DFT results

formula & symmetry & case & method & smallest eigenvalue of the on-site force-constant matrix of Ce [eV/Å²] & intermediate principal on-site spring constant k$_{mid}$ of cerium [eV/Å²] & Ce self-force constant along the stiffest principal axis [eV/Å²] \\
\hline
β-Ga$_{2}$O$_{3}$ & C2/m & Ce substitutional on Ga (Ce$_{\mathrm{Ga}}$), octahedrally coordinated Ga site, q = +1 & HSE06 hybrid DFT & 16.5 & 23.0 & 28.2 \\